| Compound | Symmetry | Case | Theory | Remark | Result |
|---|---|---|---|---|---|
| HfFe5 | Cmmm | - | SevenNet-0 (machine-learned potential) | doubtful: it relaxed to a cell whose proportions differ from the given one's by over 8%; without LO-TO splitting | highest optical phonon frequency at Γ 230 1/cm |
| cubic Cs2SiH6 | Fm-3m | - | DFT-LDA | - | frequency of the lowest Γ-point optical mode (negative values denote imaginary frequencies) 76.99 1/cm; relative permittivity εr (electronic contribution, averaged over directions) 3.553; zero-frequency electronic refractive index (directional average) 1.885; extraordinary minus ordinary refractive index 0.000 |
| MgLi2SiTe4 | I-42m | -1% uniaxial strain along [100] | DFT-LDA | - | calculated minimum direct band gap 1.514 eV |
| LuCo2Ge2 | I4/mmm | +3% uniaxial strain along [001] | HSE06 hybrid DFT | - | frequency of the lowest Γ-point optical mode (negative values denote imaginary frequencies) 102.5 1/cm |